LAK on r2SCAN geometries run on amorphous In-Ga-Zn oxide (In:Ga:Zn = 1:3:2), O atom (bonded to 1 In, 1 Ga and 1 Zn; 2.93 Å from the defect) at an O vacancy holding one H (charge -1; as H on metal; the missing O was bonded to 2 In and 1 Ga; nearest metals In at 1.4 Å, In at 1.8 Å, Ga at 2.3 Å, Zn at 3.4 Å and Zn at 3.4 Å) (remark: such values missed their lab check; a learned potential made the glass; metals trap two of the electrons, and in HSE06 such forms are almost never as stable as charge +1) finished: quadrupole coupling C_Q of ¹⁷O = 6.04 MHz
r2SCAN run on InGaZnO4 (amorphous, quench rate = 270 K/ps), O atom (bonded to 2 In and 1 Ga; 3.44 Å from the defect) at an O vacancy (charge 0; the missing O was bonded to 2 In and 1 Ga; nearest metals In at 1.7 Å, In at 2.1 Å, Ga at 2.4 Å, Ga at 3.1 Å and Ga at 3.4 Å) (remark: such values missed their lab check; a learned potential made the glass; the structure isn't a minimum in HSE06) finished: quadrupole coupling C_Q of ¹⁷O = 5.79 MHz, field-gradient asymmetry η = 0.52
HSE06 on r2SCAN geometries run on amorphous multicomponent oxide with In, Ga and Zn cations in a mole ratio of 1:2:1, O atom (bonded to 1 In and 2 Ga; 3.68 Å from the defect) at interstitial H (charge +1; as a hydroxyl; nearest metals Ga at 2.3 Å, Zn at 2.4 Å, Ga at 2.5 Å, Zn at 2.7 Å and Ga at 2.9 Å) (remark: such values missed their lab check; a learned potential made the glass) finished: quadrupole coupling C_Q of ¹⁷O = 5.81 MHz
r2SCAN run on amorphous In-Ga-O with In:Ga = 1:1, O atom (bonded to 1 In and 3 Ga at 1.90 to 2.16 Å), no defects, quench #3 (remark: such values missed their lab check; a learned potential made the glass) finished: quadrupole coupling C_Q of ¹⁷O = 2.05 MHz, field-gradient asymmetry η = 0.82
r2SCAN run on amorphous multicomponent oxide with In, Ga and Zn cations in a mole ratio of 10:1:1, O atom (bonded to 3 In; 3.66 Å from the defect) at interstitial H (charge -1; as a hydroxyl; nearest metals In at 2.5 Å, In at 2.6 Å, In at 2.8 Å, In at 2.8 Å and Zn at 3.4 Å) (remark: such values missed their lab check; a learned potential made the glass; it may ionize in a larger cell; metals trap two of the electrons, and in HSE06 such forms are almost never as stable as charge +1) finished: quadrupole coupling C_Q of ¹⁷O = 4.75 MHz, field-gradient asymmetry η = 0.39
LAK on r2SCAN geometries run on amorphous multicomponent oxide with In, Ga and Zn cations in a mole ratio of 4:2:3, O atom (bonded to 1 In and 2 Zn; 2.69 Å from the defect) at an O vacancy (charge +2; the missing O was bonded to 2 In and 2 Zn; nearest metals In at 2.2 Å, Zn at 2.3 Å, Zn at 2.4 Å, In at 2.5 Å and In at 3.4 Å) (remark: such values missed their lab check; a learned potential made the glass) finished: quadrupole coupling C_Q of ¹⁷O = 3.26 MHz
HSE06 on r2SCAN geometries run on amorphous In-Ga-Zn oxide (In:Ga:Zn = 1:3:6), O atom (bonded to 2 In and 1 Zn; 3.19 Å from the defect) at interstitial H (charge +1; as a hydroxyl; nearest metals Ga at 2.4 Å, In at 2.6 Å, In at 2.6 Å, Zn at 2.7 Å and Zn at 2.9 Å) (remark: such values missed their lab check; a learned potential made the glass) finished: quadrupole coupling C_Q of ¹⁷O = 5.02 MHz
r2SCAN run on amorphous In-Zn-O with In:Zn = 1:3, O atom (bonded to 1 In and 3 Zn; 3.71 Å from the defect) at interstitial H (charge -1; as a hydroxyl; nearest metals Zn at 2.3 Å, Zn at 2.5 Å, Zn at 2.6 Å, In at 2.7 Å and Zn at 3.0 Å) (remark: such values missed their lab check; a learned potential made the glass; it may ionize in a larger cell; metals trap two of the electrons, and in HSE06 such forms are almost never as stable as charge +1) finished: quadrupole coupling C_Q of ¹⁷O = -1.79 MHz, field-gradient asymmetry η = 0.32
HSE06 on r2SCAN geometries run on amorphous multicomponent oxide with In, Ga and Zn cations in a mole ratio of 3:1:2, O atom (bonded to 4 In; 3.05 Å from the defect) at interstitial H (charge -1; as a hydroxyl; nearest metals In at 2.3 Å, In at 2.4 Å, In at 2.4 Å, In at 2.8 Å and In at 2.9 Å) (remark: such values missed their lab check; a learned potential made the glass; it may ionize in a larger cell; metals trap two of the electrons, and in HSE06 such forms are almost never as stable as charge +1) finished: quadrupole coupling C_Q of ¹⁷O = 2.03 MHz
r2SCAN run on amorphous multicomponent oxide with In, Ga and Zn cations in a mole ratio of 3:1:1, O atom (bonded to 3 In and 1 Zn; 3.59 Å from the defect) at an O vacancy (charge +2; the missing O was bonded to 2 In and 2 Zn; nearest metals In at 2.0 Å, Zn at 2.3 Å, Zn at 2.3 Å, In at 3.0 Å and Zn at 3.4 Å) (remark: such values missed their lab check; a learned potential made the glass; includes a lasting rearrangement of the glass) finished: quadrupole coupling C_Q of ¹⁷O = 2.29 MHz, field-gradient asymmetry η = 0.66
LAK on r2SCAN geometries run on amorphous In-Zn-O with In:Zn = 5:1, O atom (bonded to 3 In; to 4 In without the defect; 3.26 Å from the defect) at an O vacancy holding one H (charge -1; as H on metal; the missing O was bonded to 3 In; nearest metals In at 1.9 Å, In at 2.0 Å, In at 2.4 Å, In at 2.7 Å and Zn at 4.0 Å) (remark: such values missed their lab check; a learned potential made the glass; the structure isn't a minimum in HSE06; it may ionize in a larger cell; metals trap two of the electrons, and in HSE06 such forms are almost never as stable as charge +1; the sign means little, as η is near 1) finished: quadrupole coupling C_Q of ¹⁷O = -4.31 MHz
r2SCAN with semicore states run on amorphous In-Ga-Zn oxide (In:Ga:Zn = 1:4:1), O atom (bonded to 1 In and 2 Ga at 1.88 to 2.11 Å), defect-free, quenched sample 2 (remark: such values missed their lab check; a learned potential made the glass) finished: quadrupole coupling C_Q of ¹⁷O = 5.06 MHz
LAK on r2SCAN geometries run on amorphous In-Ga-Zn oxide (In:Ga:Zn = 4:1:1), O atom (bonded to 2 In and 1 Ga; 1.77 Å from the defect) at interstitial H (charge +1; as a hydroxyl; nearest metals Ga at 2.4 Å, In at 2.6 Å, In at 2.6 Å, In at 2.9 Å and Ga at 3.2 Å) (remark: such values missed their lab check; a learned potential made the glass) finished: quadrupole coupling C_Q of ¹⁷O = 3.24 MHz
LAK on r2SCAN geometries run on amorphous In-Ga oxide (In:Ga = 1:2), O atom (bonded to 1 In and 2 Ga; 3.66 Å from the defect) at an O vacancy holding one H (charge +1; as H on metal; the missing O was bonded to 1 In and 3 Ga; nearest metals Ga at 2.1 Å, Ga at 2.1 Å, In at 2.2 Å, Ga at 2.4 Å and Ga at 3.2 Å) (remark: such values missed their lab check; a learned potential made the glass) finished: quadrupole coupling C_Q of ¹⁷O = 4.10 MHz
r2SCAN run on amorphous multicomponent oxide with In, Ga and Zn cations in a mole ratio of 1:1:4, O atom (bonded to 1 Ga and 3 Zn; 2.92 Å from the defect) at an O vacancy (charge 0; the missing O was bonded to 2 Ga and 1 Zn; nearest metals Ga at 1.4 Å, Ga at 1.6 Å, Zn at 1.7 Å, Ga at 3.1 Å and Ga at 3.5 Å) (remark: such values missed their lab check; a learned potential made the glass) finished: quadrupole coupling C_Q of ¹⁷O = -2.58 MHz, field-gradient asymmetry η = 0.35
HSE06 on r2SCAN geometries run on amorphous In-Ga-O with In:Ga = 3:1, O atom (bonded to 3 In; to 4 In without the defect; 3.06 Å from the defect) at an O vacancy holding one H (charge -1; as H on metal; the missing O was bonded to 2 In and 1 Ga; nearest metals In at 2.0 Å, In at 2.0 Å, In at 3.4 Å, In at 3.4 Å and In at 3.5 Å) (remark: such values missed their lab check; a learned potential made the glass; metals trap two of the electrons, and in HSE06 such forms are almost never as stable as charge +1) finished: quadrupole coupling C_Q of ¹⁷O = 4.75 MHz
HSE06 on r2SCAN geometries run on amorphous In-Zn-O with In:Zn = 1:1, O atom (bonded to 2 In and 1 Zn; 3.28 Å from the defect) at an O vacancy holding two H (charge +2; as one H on metal and a hydroxyl; the missing O was bonded to 3 In and 1 Zn; nearest metals Zn at 1.9 Å, In at 2.2 Å, In at 2.2 Å, In at 2.7 Å and Zn at 3.3 Å) (remark: such values missed their lab check; a learned potential made the glass; the structure isn't a minimum in HSE06) finished: quadrupole coupling C_Q of ¹⁷O = 4.56 MHz
r2SCAN run on amorphous multicomponent oxide with In, Ga and Zn cations in a mole ratio of 1:1:2, O atom (bonded to 2 In, 1 Ga and 1 Zn at 1.89 to 2.36 Å), no defects, quench #1 (remark: such values missed their lab check; a learned potential made the glass) finished: quadrupole coupling C_Q of ¹⁷O = 3.88 MHz, field-gradient asymmetry η = 0.80
r2SCAN run on amorphous In-Zn-O with In:Zn = 1:5, O atom (bonded to 2 In and 2 Zn; 3.95 Å from the defect) at interstitial H (charge -1; as a hydroxyl; nearest metals In at 2.3 Å, Zn at 2.4 Å, Zn at 2.5 Å, Zn at 2.5 Å and Zn at 2.6 Å) (remark: such values missed their lab check; a learned potential made the glass; metals trap two of the electrons, and in HSE06 such forms are almost never as stable as charge +1) finished: quadrupole coupling C_Q of ¹⁷O = -2.34 MHz, field-gradient asymmetry η = 0.49
LAK on r2SCAN geometries run on amorphous In-Ga-Zn oxide (In:Ga:Zn = 2:1:2), O atom (bonded to 2 In, 1 Ga and 1 Zn; 2.60 Å from the defect) at an O vacancy holding one H (charge -1; as H on metal; the missing O was bonded to 2 In and 2 Zn; nearest metals Zn at 2.0 Å, In at 2.1 Å, In at 2.3 Å, Zn at 2.4 Å and Ga at 2.7 Å) (remark: such values missed their lab check; a learned potential made the glass; it may ionize in a larger cell; metals trap two of the electrons, and in HSE06 such forms are almost never as stable as charge +1) finished: quadrupole coupling C_Q of ¹⁷O = -1.93 MHz
HSE06 on r2SCAN geometries run on amorphous In-Ga-Zn oxide (In:Ga:Zn = 2:1:1), O atom (bonded to 3 In and 1 Zn; 3.37 Å from the defect) at interstitial H (charge -1; as H on metal; nearest metals In at 1.7 Å, Zn at 2.3 Å, Ga at 3.0 Å, In at 3.4 Å and In at 3.4 Å) (remark: such values missed their lab check; a learned potential made the glass; usually not the lowest form at this charge) finished: quadrupole coupling C_Q of ¹⁷O = 3.50 MHz
r2SCAN run on amorphous multicomponent oxide with In, Ga and Zn cations in a mole ratio of 3:2:1, O atom (bonded to 1 In, 1 Ga and 1 Zn; 3.51 Å from the defect) at interstitial H (charge +1; as a hydroxyl; nearest metals Ga at 2.4 Å, Ga at 2.7 Å, In at 2.8 Å, Ga at 3.1 Å and Ga at 3.4 Å) (remark: such values missed their lab check; a learned potential made the glass) finished: quadrupole coupling C_Q of ¹⁷O = 3.85 MHz, field-gradient asymmetry η = 0.68
r2SCAN run on amorphous Ga2O3, O atom (bonded to 3 Ga; 2.80 Å from the defect) at an O vacancy holding one H (charge +1; as H on metal; the missing O was bonded to 3 Ga; nearest metals Ga at 1.7 Å, Ga at 1.9 Å, Ga at 2.1 Å, Ga at 3.3 Å and Ga at 3.4 Å) (remark: such values missed their lab check; a learned potential made the glass) finished: quadrupole coupling C_Q of ¹⁷O = 6.56 MHz, field-gradient asymmetry η = 0.06
LAK on r2SCAN geometries run on amorphous Ga-Zn-O with Ga:Zn = 1:1, O atom (bonded to 3 Ga at 1.85 to 1.89 Å) (the higher in coupling of 2 such), no defects, quench #1 (remark: such values missed their lab check; a learned potential made the glass) finished: quadrupole coupling C_Q of ¹⁷O = 5.44 MHz